First-principles data

Y2Sc3Al2InN8 [#25] / PET-OMat-S (machine-learned potential) (remark: doubtful: the cell and its end members may not have kept one structure) / mixing enthalpy with respect to Pmm2 Y2Sc3In3N8 and Pmm2 Y2Sc3Al3N8: 12.50 meV/atom